Mo-doped ZnO (P63mc, 2.78% of Zn sites substituted, 1.2×10²¹ cm⁻³), non-SOC calculation, ordered array of charge-neutral dopants, undoped r2SCAN cell parameters, dopant point group 3m; HSE06 on r²SCAN geometries (remark: not checked against measurements); mean energy of the second-lowest minority-spin Mo d level in the conduction band (above the valence band edge) 5.38 eV; bottom of the second-lowest minority-spin Mo d level in the conduction band (above the valence band edge) 5.31 eV; top of the second-lowest minority-spin Mo d level in the conduction band (above the valence band edge) 5.51 eV; filling of the second-lowest minority-spin Mo d level in the conduction band 0.0 %; share on Mo of the second-lowest minority-spin Mo d level in the conduction band 56 %